Calculated properties

HSE06 run on (110)-oriented LaIr2Al3 surface in Cmcm, 6.2-Å-thick slab finished: work function = 3.4 eV
HSE06 run on (111)-oriented Ti6Sn2O surface in Fm-3m, 19.1-Å-thick slab finished: work function = 4.4 eV
PBEsol run on NiAu6Cu5 in Immm, (001) surface, 11.9 Å film finished: work function = 5.0 eV
HSE06 run on WPd3 in I4/mmm, (100) surface, 5.8 Å film finished: work function = 4.7 eV
PBEsol run on Ba3Au, (11-20) film, about 14 Å thick finished: work function = 2.5 eV
HSE06 run on (100)-oriented ZrCoSi surface in P4/nmm, 9.3-Å-thick slab finished: work function = 3.8 eV
TM run on (110)-oriented Sn2MnTe4 surface in C2/m, 11.7-Å-thick slab finished: work function = 4.7 eV
BEEF-vdW run on (001)-oriented CaGa2Al surface in Pnma, 5.6-Å-thick slab finished: work function = 3.9 eV
r2SCAN run on (010)-oriented Ca3Pd4Sn2 surface in C2/m, 4.5-Å-thick slab finished: work function = 2.7 eV
BEEF-vdW run on (11-20)-oriented Zr2SbP surface in P6_3/mmc, 7.6-Å-thick slab finished: work function = 4.2 eV
HISS run on (101)-oriented MgPd5Ag4 surface in P4/mmm, 6.2-Å-thick slab finished: work function = 4.4 eV
PBEsol run on (001)-oriented Ta5W6Mo surface in Immm, 20.3-Å-thick slab finished: work function = 4.8 eV